Computed values

tetragonal SrCaTiPtO6 (No. 82)
functional: DFT (r2SCAN)
remark: doubtful
average electron effective mass: 0.42 m_0

hexagonal BaMgOS (No. 186), in the unit cell of BaCdOS
functional: hybrid DFT (HSE06)
computed Eg (direct): 4.431 eV

hexagonal ordered ScTe0.5Se0.5 (No. 187), +4.5% [0001] uniaxial strain, lateral dimensions fixed
functional: DFT (LDA)
mean density of states in a window of roughly ±0.2 eV centred on EF: 0.844 states/eV per atom
average electron speed at the Fermi level: 2.866 10⁵ m/s
E(ε) − E(0): 19.34 meV atom⁻¹
uniaxial stress (tension positive): 5.777 GPa

AgGa2PSe2 (I-4m2)
functional: PET-MAD-S 1.6 (machine-learned potential)
elastic stiffness coefficient c44: 24.27 GPa
Hill-averaged Poisson ratio: 0.323
longitudinal acoustic velocity (polycrystalline average): 4.215 km s⁻¹
speed of sound (shear waves, polycrystal): 2.155 km s⁻¹
θD^el: 251.9 K

cubic Cu3AsSe4 (No. 215)
functional: HSEsol
mean density of states in a window of roughly ±0.2 eV centred on EF: 0.142 states/eV per atom
polycrystalline shear modulus in the Voigt-Reuss-Hill approximation: 27.53 GPa
modulus of elasticity (Hill average): 73.48 GPa
elastic stiffness coefficient c11: 96.51 GPa
elastic stiffness coefficient c12: 62.75 GPa
elastic stiffness coefficient c44: 38.21 GPa
experiment: Cu3AsSe4 (I-42m): shear modulus = 25.2 GPa (298 K, ultrasound), Young's modulus = 70 GPa (298 K)

cubic YAu5 (No. 216)
functional: MS1
mean density of states in a window of roughly ±0.2 eV centred on EF: 0.491 states/eV per atom

monoclinic InGaSTe2 (No. 9), ε_biax = -1.5% in the (001) plane, all other strains zero
functional: DFT (r2SCAN)
E(ε) − E(0): 2.709 meV atom⁻¹
mean in-plane stress (negative in compression): -0.961 GPa

trigonal Hg6S2SeTe3 (No. 156)
functional: PET-OMat-S (machine-learned potential)
polycrystalline shear modulus in the Voigt-Reuss-Hill approximation: 13.19 GPa
modulus of elasticity (Hill average): 35.46 GPa
elastic stiffness coefficient c11: 60.11 GPa
elastic stiffness coefficient c12: 27.54 GPa
elastic stiffness coefficient c13: 24.74 GPa
elastic stiffness coefficient c33: 67.26 GPa

BiSbSeTe2 (P2/m), +1.5% uniaxial strain along [010], other dimensions held
functional: r2SCAN+D3(BJ)
mean nearest-neighbour distance: 3.005 angstrom
distance from bismuth to the closest atom in its first coordination shell: 3.049 angstrom
longest center-to-vertex distance in the Bi coordination polyhedron: 3.072 angstrom

monoclinic Ta4SiC (No. 10)
functional: DFT-PBEsol
mean density of states in a window of roughly ±0.4 eV centred on EF: 0.448 states/eV per atom
highest Γ-point phonon frequency of the simulation cell: 614.4 cm-1
mixing energy relative to Ta2C and Ta2Si in the P-3m1 structure: 186.1 meV atom⁻¹

tetragonal ordered Sn0.25Ge0.5Si0.25Te2 (No. 81)
functional: PBE0
computed band gap: 1.86 eV

tetragonal Sc4IrAu (No. 123)
functional: WC
remark: doubtful: a missing or small moment may come from starting with too little spin, or none
magnetic moment per atom: 0.00 μB per atom

tetragonal CSi7 (No. 121)
functional: M11
computed Eg (direct): 5.354 eV

rock salt gallium mononitride (No. 225), uniaxially strained by -1% along [001]
functional: DFT-PBEsol
computed band gap: 0.45 eV
experiment: unstrained GaN (hexagonal, P63mc): band gap = 3.4 eV

orthorhombic ordered Sn0.25Ge0.5Si0.25 (No. 25)
functional: WC
mean density of states in a window of roughly ±0.4 eV centred on EF: 0.063 states/eV per atom

trigonal ordered CsLaS0.5Se1.5 (No. 156)
functional: WC
E_form: -1.96 eV atom⁻¹